{"compound": "ordered Na1.5Li0.5SrSe2", "space_group": "Cm, #8", "method": "r2SCAN+rVV10", "CBM effective mass [m0]": 0.25}
{"compound": "B3Al4P3As4", "space_group": "R3m, #160", "method": "PET-OMAD-S (machine-learned potential)", "enthalpy of formation [eV per atom]": -0.13}
{"compound": "Rb2VI3F", "space_group": "Immm", "system": "on the lattice of K2VI3F", "method": "HSE06", "nearest-neighbor distance averaged over all atoms [Å]": 2.854, "average of the 7 shortest interatomic distances from the Rb site [Å]": 3.569}
{"compound": "InAl2NP2", "space_group": "Imm2", "method": "PET-MAD-S 1.6 (machine-learned potential)", "Debye temperature ΘD from the average sound velocity [K]": 475.2}